reaction of SiHCl₂NH₂ with NH₃ to form SiCl₂(NH₂)₂ and H₂ in the gas phase by ωB97X-D3(BJ) -> ΔSr(T = 298 K, P = 1 bar) -42.6 J/(mol K), ΔZPE of reaction -15.4 kJ mol⁻¹
abstraction Al(CH₃CH(CH₃)O)(CH₃)₂ + CF₃ → Al(CH₃C(CH₃)O)(CH₃)₂ + CHF₃ in the gas phase by ωB97X-D3(BJ) -> ΔSr(T = 298 K, P = 1 bar) 1.0 J/(mol K), ΔZPE of reaction -2.0 kJ mol⁻¹